Q: What does HSE06 give for RbCu₃Sc₂Te₅ (Cmcm, No. 63)?
A: The calculated band gap E_g is 1.1 eV.

Q: What does HSE06 give for KCu3O2 (C2/m)?
A: The calculated band gap E_g is 2.4 eV.

Task: estimate the r2SCAN result for Zr₆NbS₈ (P6̄m2, No. 187).
Answer: calculated band gap E_g 0.0 eV

Task: estimate the HSE06 result for CaOsB₂ (Pnma, No. 62).
Answer: calculated band gap E_g 0.0 eV

Q: What does r2SCAN give for Ca3Be3Te2O12 (Ia-3d)?
A: The calculated band gap E_g is 4.2 eV.

Task: estimate the r²SCAN+rVV10 result for Na3BiSe3 (P213).
Answer: calculated band gap E_g 2.2 eV

Task: estimate the HSE06 result for ordered Mg₀.₅Cd₀.₅Sb₂ (P2₁, No. 4).
Answer: calculated band gap E_g 1.4 eV

Task: estimate the HSE06 result for MgVS₂ (P4/mmm, No. 123).
Answer: calculated band gap E_g 2.7 eV